{"compound": "Ga3PAs2", "space_group": "Imm2", "system": "(010) surface, 18.0 Å film", "method": "r2SCAN", "valence band maximum below the vacuum level [eV]": 5.28}
{"compound": "MoSeTe", "space_group": "P6_3mc", "system": "free-standing 2D crystal, thickness of 2 layers", "method": "LDA", "remark": "doubtful", "valence band maximum below the vacuum level [eV]": 4.47}
{"compound": "Ge3SSeTe(010) surface", "space_group": "Cm", "system": "4.0 Å thin film", "method": "HSE06@PBE", "valence band maximum below the vacuum level [eV]": 5.10}
{"compound": "BaCl2", "system": "(001) film, about 9 Å thick, with I for the outermost Cl", "method": "r2SCAN+D4", "valence band maximum below the vacuum level [eV]": 6.73}
{"compound": "InGaO3(0001) surface", "space_group": "R-3", "system": "18.6 Å thin film", "method": "LDA", "valence band maximum below the vacuum level [eV]": 6.43}
{"compound": "Al3InN4(010) surface", "space_group": "Cm", "system": "8.0 Å thin film", "method": "vdW-DF-cx", "valence band maximum below the vacuum level [eV]": 5.38}
{"compound": "Cd2SeTe", "space_group": "P3m1", "system": "(11-20) surface, 9.1 Å film", "method": "PBE", "valence band maximum below the vacuum level [eV]": 5.59}
{"compound": "ZrO2(100) surface", "space_group": "C2/m", "system": "19.0 Å thin film", "method": "LDA", "valence band maximum below the vacuum level [eV]": 7.19}
{"compound": "KSbO3", "space_group": "R-3", "system": "(10-11) surface, 13.6 Å film", "method": "PBEsol+D3", "valence band maximum below the vacuum level [eV]": 4.42}
{"compound": "CsCNS", "space_group": "Pnma", "system": "(100) surface, 15.9 Å film", "method": "r2SCAN", "valence band maximum below the vacuum level [eV]": 5.75}
{"compound": "CdHgZnS3(010) surface", "space_group": "Cm", "system": "4.1 Å thin film", "method": "PBE", "valence band maximum below the vacuum level [eV]": 5.90}
{"compound": "KNa2AsO4", "space_group": "I-42m", "system": "(100) surface, 8.6 Å film", "method": "PBEsol", "valence band maximum below the vacuum level [eV]": 6.26}
{"compound": "rock-salt YN", "space_group": "Fm-3m", "system": "(001) surface, 12.1 Å film", "method": "BLYP", "valence band maximum below the vacuum level [eV]": 2.61}
{"compound": "MgSnO2(010) surface", "space_group": "P2_1/m", "system": "3.5 Å thin film", "method": "AM05", "valence band maximum below the vacuum level [eV]": 4.43}
{"compound": "2H-SiC(10-10) surface", "space_group": "P6_3mc", "system": "H-capped slab of thickness 5.4 Å", "method": "HSE06@PBE", "valence band maximum below the vacuum level [eV]": 5.69}
{"compound": "PbSnS2", "space_group": "R-3m", "system": "(10-10) surface, 7.1 Å film", "method": "PBEsol", "valence band maximum below the vacuum level [eV]": 4.97}